DFT results

Q: What does r2SCAN+rVV10 give for K6MnTe4 (P63mc)?
A: The average Bader volume per K atom is 24.0 Å³, the average Bader volume per Mn atom is 16.9 Å³ and the average Bader volume per Te atom is 61.2 Å³.

Task: estimate the r2SCAN+rVV10 result for C30H32N6NiO4P2S4 (P-1).
Answer: elastic constant C44 7.7 GPa, elastic constant C55 5.5 GPa, elastic constant C66 1.4 GPa, elastic constant C14 -2.5 GPa, elastic constant C15 3.1 GPa and elastic constant C16 -0.1 GPa

Task: estimate the r²SCAN result for SrPt₅Ga₃ (Cmcm, No. 63).
Answer: absorption cross section per unit volume of a small sphere in water from 400 to 700 nm 19 μm²/μm³ and absorption cross section per unit volume of a small sphere in water from 700 to 1350 nm 5.6 μm²/μm³

Task: estimate the r2SCAN+U result for Tl2AcPu3O12 (C2/m).
Answer: occupation n_2p per O atom 4.4 and oxygen 2p band centre (filled states only, valence band top at zero) -2.51 eV

Q: What does r2SCAN+U give for Ba2FeTaO6 (Fm-3m)?
A: The elastic constant C11 is 266 GPa, the elastic constant C12 is 118 GPa and the elastic constant C44 is 112 GPa.

Task: estimate the HSE06 result for Cs₂LaLuS₄ (P3̄m1, No. 164).
Answer: calculated band-gap energy 3.1 eV

Q: What does r²SCAN give for Pt₄Cu (R3̄m, No. 166)?
A: The DOS(E_F) is 1.20 per eV per atom.

Task: estimate the r²SCAN result for CaBi₆O₄(AsO₄)₄ (P1̄, No. 2).
Answer: occupation n_6s per Bi atom 1.8, bismuth 6s band centre (filled states only, valence band top at zero) -7.74 eV, occupation n_6p per Bi atom 1.3, bismuth 6p band centre (filled states only, valence band top at zero) -3.37 eV, occupation n_4s per As atom 0.5 and arsenic 4s band centre (filled states only, valence band top at zero) -8.28 eV

Q: What does r²SCAN give for Ti₂NbGe₆ (C222, No. 21)?
A: The average Ti Bader charge is 1.28 e, the average Nb Bader charge is 0.93 e and the average Ge Bader charge is -0.58 e.

Q: What does r²SCAN give for Pr₂Pt₂In (P4/mbm, No. 127)?
A: The R(450 nm) is 47 %, the R(550 nm) is 47 %, the R(633 nm) is 52 % and the R(650 nm) is 52 %.

Q: What does r²SCAN give for BaIrO₃ (P6₃mc, No. 186)?
A: The ρ × λ (worst axis) is 99.1 ×10⁻¹⁶ Ω m².

Task: estimate the r²SCAN result for Sc₄Pt₅Ag (P4/mmm, No. 123).
Answer: real part of the dielectric function at 633 nm -1.7 and imaginary part of the dielectric function at 633 nm 11

Q: What does r2SCAN shifted to the HSE06 gap give for Li2MgHfSe4 (P2/m)?
A: The index of refraction for b-polarized light (589 nm) is 2.56, the n(589 nm) at 37° from c is 2.70 and the refractive index for 589 nm light polarised at an angle of 18° to the a-axis is 2.95.

Task: estimate the r2SCAN shifted to the HSE06 gap result for La2Ti3O9 (P21).
Answer: index of refraction for 589 nm light polarized perpendicular to the bc-plane 2.02, index of refraction for b-polarized light (589 nm) 2.09 and real part of the refractive index for E ∥ c at 589 nm 2.12

Q: What does r2SCAN+rVV10 give for La₆PTe₃S₂ (C2/m, No. 12)?
A: The interband ε_2 at 3 eV is 4.9 and the interband ε_2 at 5 eV is 8.1.

Task: estimate the r2SCAN+rVV10 result for Cu₂HgGeTe₂Se₂ (Fmm2, No. 42).
Answer: occupation n_4p per Ge atom 2.3, occupation n_5s per Te atom 1.8, mean energy of the filled tellurium 5s states measured from the Fermi level -11.80 eV, occupation n_5p per Te atom 4.5, mean energy of the filled tellurium 5p states measured from the Fermi level -3.26 eV and occupation n_4p per Se atom 4.7

Task: estimate the r²SCAN result for NaPuSeS (R3m, No. 160).
Answer: net magnetic moment μ 1.2 μB per atom

Task: estimate the r2SCAN+rVV10 result for Tl₂AcSbTe₄ (P2/m, No. 10).
Answer: EFG V_zz (Ac) 7.75 ×10²¹ V/m², EFG asymmetry parameter η at the Ac site 0.78, EFG V_zz (Sb) -3.38 ×10²¹ V/m², EFG asymmetry parameter η at the Sb site 0.70, absolute value of eQV_zz/h at the antimony nucleus 44.4 MHz and highest-frequency Sb NQR line 12.3 MHz

Task: estimate the r²SCAN result for Sr₂MgAu₄Si₃ (P4̄m2, No. 115).
Answer: real part of the dielectric function at 633 nm -1.1 and imaginary part of the dielectric function at 633 nm 14

Task: estimate the r²SCAN result for PdAg₃Au₈ (P1̄, No. 2).
Answer: DOS(E_F) 0.26 per eV per atom

Task: estimate the r²SCAN result for CaGd2B10O19 (C2).
Answer: atomic volume 10 Å3/atom

Q: What does r²SCAN give for SrMgSn(PO₄)₂ (P1̄, No. 2)?
A: The elastic constant C44 is 23.6 GPa, the elastic constant C55 is 28.2 GPa, the elastic constant C66 is 30.0 GPa, the elastic constant C14 is 1.4 GPa, the elastic constant C15 is -25.2 GPa and the elastic constant C16 is 14.9 GPa.

Task: estimate the r2SCAN with spin–orbit coupling result for TlCaScBr6 (P-31c).
Answer: SOC-induced valence-band spin splitting 0.00 meV, linear-in-k valence-band spin-splitting parameter 0.00 eV Å, magnitude of the conduction-band spin splitting 0.00 meV and SOC-induced spin-splitting parameter α (conduction band) 0.00 eV Å

Q: What does r2SCAN shifted to the HSE06 gap give for LaCuMnSe₃ (P2₁/m, No. 11)?
A: The calculated blueshift of the absorption onset from the bandgap is 0.39 eV, the direct absorption onset at α = 10 μm⁻¹ is 2.78 eV, the optical absorption coefficient for vertical transitions at a wavelength of 589 nm is 1.9 per μm and the ideal solar cell efficiency for a 0.5 μm thick absorber with direct absorption only is 19.6 %.

Q: What does r2SCAN+U shifted to the HSE06 gap give for V₃O₅F₃ (Cc, No. 9)?
A: The index of refraction for b-polarized light (589 nm) is 2.26, the refractive index at 589 nm nearly normal to the ab plane is 2.34 and the refractive index for 589 nm light polarised at an angle of 4° to the a-axis is 2.63.

Q: What does r²SCAN give for Pd₄Au₂Ga (P1, No. 1)?
A: The Pd 4d projected DOS at the Fermi level (states/eV per Pd atom) is 0.30, the Au 5d projected DOS at the Fermi level (states/eV per Au atom) is 0.11, the Ga 4s projected DOS at the Fermi level (states/eV per Ga atom) is 0.10 and the Ga 4p projected DOS at the Fermi level (states/eV per Ga atom) is 0.29.

Q: What does r2SCAN shifted to the HSE06 gap give for BaCu(CO₃)F₂ (P6₃/m, No. 176)?
A: The direct absorption onset at α = 1 μm⁻¹ is 3.95 eV, the calculated blueshift of the absorption onset from the bandgap is 0.11 eV, the direct absorption onset at α = 10 μm⁻¹ is 4.00 eV, the optical absorption coefficient for vertical transitions at a wavelength of 589 nm is 0.00 per μm and the ideal solar cell efficiency for a 0.5 μm thick absorber with direct absorption only is 0.0 %.

Q: What does r²SCAN give for MgIrPtIn (F4̄3m, No. 216)?
A: The absorption cross section per unit volume of a small sphere in water from 400 to 700 nm is 20 μm²/μm³ and the absorption cross section per unit volume of a small sphere in water from 700 to 1350 nm is 5.8 μm²/μm³.

Task: estimate the r2SCAN+rVV10 result for Rb2GdYSe4 (P-3m1).
Answer: absolute value of eQV_zz/h at the gadolinium nucleus 82.1 MHz, highest-frequency Gd NQR line 41.0 MHz, EFG V_zz (Y) 1.46 ×10²¹ V/m² and EFG asymmetry parameter η at the Y site 0.00

Q: What does r2SCAN with spin–orbit coupling give for LiCuIn2Se4 (I-4)?
A: The split-off energy Δ_so is 0.13 eV, the SOC-induced valence-band spin splitting is 0.00 meV, the linear-in-k valence-band spin-splitting parameter is 0.13 eV Å and the magnitude of the conduction-band spin splitting is 0.00 meV.

Q: What does r²SCAN give for MnAu₄Zn₃ (P4/mmm, No. 123)?
A: The volume magnetization μ_0M is 0.40 T and the degree of spin polarisation at the Fermi energy is -17 %.

Q: What does r²SCAN give for Sc₅Pd₄Zn (P4/mmm, No. 123)?
A: The nearest-neighbour Sc–Pd distance is 2.84 Å and the nearest-neighbour Sc–Zn distance is 2.88 Å.